formula & system & theory & remark & result \\
\hline
reaction Ti(C6H6)2* → Ti(cyclo[CCHCHCHCHCH])(C6H6)* + H* on Si-terminated C54-TiSi2(111) precovered with 15.4 Si per nm² & cell cross-section 1.82 nm^2 & RPBE//rev-vdW-DF2 & the barrier may be too high, as the path starts above the reactants' lowest state; the layer is metastable; the barrier may be too low, as DFT didn't follow the whole path & E$_{TS}$ relative to the gas-phase reactant 1.18 eV \\
the reaction Ru(EtCp)2* → Ru(EtCp)* + (EtCp)* on Ru(0001) & - & RPBE//rev-vdW-DF2 & the path may rise further; only an estimate, as no saddle converged & E$_{TS}$ relative to the gas-phase reactant 2.59 eV \\
reaction Ir(MeCp)(chd)* → Ir(cyclo[C(CH2)CHCHCHCH])(chd)* + H* on Ir(111) precovered with 5.6 NH per nm² & 1.61 nm² cell, chd: 1,3-cyclohexadiene & RPBE//rev-vdW-DF2 & the layer has a lower arrangement that the search missed; the barrier may be too high, as the path starts above the reactants' lowest state; the search may have missed a lower arrangement of the layer & E$_{TS}$ relative to the gas-phase reactant 1.69 eV \\
reaction Al(CH3CH(CH2)CH3)2(CH3)* → Al(CH3CH(CH2)CH3)(CH3)* + CH3CH(CH2)CH3* on Al-terminated Al3Ti(110) & - & RPBE//rev-vdW-DF2 & - & E$_{TS}$ relative to the gas-phase reactant 0.71 eV \\
SiH$_2$I$_2$* → SiHI$_2$* + H* on Co/Si-terminated CoSi(100) & - & r2SCAN+rVV10//rev-vdW-DF2 & the same calculation in rev-vdW-DF2 missed its lab check; it probably has a faster way to split; an earlier saddle may be higher; the slab's lower magnetic state isn't used & E$_{TS}$ relative to the gas-phase reactant -2.00 eV \\
dissociation of adsorbed MoO$_2$Cl$_2$ into adsorbed MoO$_2$Cl and Cl on O-covered, Si-terminated tetragonal MoSi$_2$(112) (7.3 O nm⁻²) & cell cross-section 1.24 nm^2 & optB88-vdW//rev-vdW-DF2 & the same calculation in rev-vdW-DF2 missed its lab check on clean surfaces' barriers; the layer has a lower arrangement that the search missed; the surface itself rearranges; may include a further rebuilding of the surface & E$_{TS}$ relative to the gas-phase reactant -3.33 eV \\
SiH$_3$CH$_2$CHCH$_2$ dissociation into CH$_2$CHCH$_2$ and SiH$_3$ on the Si-terminated (011) surface of IrSi (lattice axes b < a < c) & - & rev-vdW-DF2 & this method missed its lab check; it probably has a faster way to split & E$_{TS}$ relative to the gas-phase reactant 0.06 eV \\
reaction Rh(acac)3* → Rh(CH3C(O)CHC(CH2)O)(acac)2* + H* on Rh(111) precovered with 7.6 H per nm² & 1.57 nm² cell, acac: acetylacetonate & RPBE//rev-vdW-DF2 & any barrier to entering the layer is left out & E$_{TS}$ relative to the gas-phase reactant 2.64 eV \\
the reaction MoCl5* → MoCl4* + Cl* on Mo(110) precovered with 8.0 Cl per nm² & 1.12 nm² cell & RPBE//rev-vdW-DF2 & the barrier may be too high, as the path starts above the reactants' lowest state; the layer rearranges into a higher form than its reference, and a lower one may exist; the barrier may be too low, as DFT didn't follow the whole path; any barrier to entering the layer is left out; the top lies below the separated reactants or products & E$_{TS}$ relative to the gas-phase reactant 1.30 eV \\
the reaction SiH3Cl* → SiH3* + Cl* on Ni/Si-terminated NiSi(111) & - & RPBE//rev-vdW-DF2 & a lower path, on which other bonds change too, may exist & E$_{TS}$ relative to the gas-phase reactant 0.79 eV \\
reaction Ti(CH3)2Cp2* → Ti(CH2)(CH3)Cp2* + H* on Si-terminated TiSi(210) (axes b < c < a) & - & RPBE//rev-vdW-DF2 & the barrier may be too low, as DFT didn't follow the whole path & E$_{TS}$ relative to the gas-phase reactant 1.50 eV \\
reaction Cu(dmap)2* → Cu(CH3N(CH3)CH2C(CH3)O)(dmap)* + H* on Al-terminated θ-CuAl2(001) precovered with 15.9 Al per nm² & 1.83 nm² cell, dmap: 1-dimethylamino-2-propoxide & RPBE//rev-vdW-DF2 & - & E$_{TS}$ relative to the gas-phase reactant -1.09 eV; ΔE$_a$,app (covered − clean), with gas-phase reference states 0.21 eV \\
H atom transfer from adsorbed CH$_3$CCH to the Al-terminated RuAl(100) surface, leaving CH$_2$CCH* & - & RPBE//rev-vdW-DF2 & - & E$_{TS}$ relative to the gas-phase reactant 0.62 eV \\
H atom transfer from adsorbed Ta(CH$_3$)$_3$Cl$_2$ to the Si-terminated TaSi$_2$(10-12) surface, leaving Ta(CH$_2$)(CH$_3$)$_2$Cl$_2$* & - & RPBE//rev-vdW-DF2 & the barrier may be too low, as DFT didn't follow the whole path & E$_{TS}$ relative to the gas-phase reactant 1.43 eV \\
the reaction Si3H8* → SiH3SiHSiH3* + H* on Ru/Si-terminated CsCl-type RuSi(110) & - & r2SCAN+rVV10//rev-vdW-DF2 & the same calculation in rev-vdW-DF2 missed its lab check; the surface itself rearranges; it probably has a faster way to split & E$_{TS}$ relative to the gas-phase reactant -3.55 eV \\
the reaction CH3CH(CH3)CH3* → CH3CH(CH2)CH3* + H* on Al/Sc-terminated Al3Sc(111) & - & RPBE//rev-vdW-DF2 & - & E$_{TS}$ relative to the gas-phase reactant 1.81 eV \\
reaction AlH3(N(CH3)3)* → AlH3* + N(CH3)3* on Al/Ni-terminated NiAl(110) precovered with 22.4 Ni per nm² & cell cross-section 0.94 nm^2 & rev-vdW-DF2 & this method missed its lab check on clean surfaces' barriers; the barrier may be far too high, as the path may not begin at the reactant's lowest pose; only an estimate, as no saddle converged & E$_{TS}$ relative to the gas-phase reactant -2.08 eV \\
elementary step cyclo[CH$_2$CH$_2$CH$_2$CH$_2$CH$_2$]* → cyclo[CH$_2$CH$_2$CH$_2$CH$_2$CH]* + H* on the Co(0001) surface & - & RPBE//rev-vdW-DF2 & - & E$_{TS}$ relative to the gas-phase reactant 1.47 eV \\